## HF-mediated Ga–O bond scission in [Ga(OH)3–OSi(OH)3]⁻ (Ga silicate cluster model) in water, microsolvated by 3 additional H2O, etchant at 1 M, associative route (new group binds the metal first), not the lowest identified
ωB97M-V/C-PCM//B3LYP-D4 results
remark: this method missed its lab check; the metal has fewer neighbors than in many solids, so may react far more easily than its film; the metal may hold too few waters; ωB97M-V's barriers on metals are below measured ones; forms with a further bridge, which can be much lower, were left out
Gibbs free energy of activation ΔG‡ at 25 °C for the greatest climb from the reactants or any previously reached minimum: 58.2 kJ mol⁻¹

## Sn–O bond cleavage in Sn(OH)2F-OSn(OH)3 (a cluster model of SnO2) by HF2⁻ in aqueous solution, microsolvated by 3 additional H2O, etchant at 1 M, associative route (new group binds the metal first), not the lowest identified
r²SCAN-D4/SMD//B3LYP-D4 results
remark: this method missed its lab check; the metal has fewer neighbors than in many solids, so may react far more easily than its film; the metal may hold too few waters; ωB97M-V's barriers on metals are below measured ones; forms with a further bridge, which can be much lower, were left out
Gibbs free energy of activation ΔG‡ at 25 °C for the greatest climb from the reactants or any previously reached minimum: 80.2 kJ mol⁻¹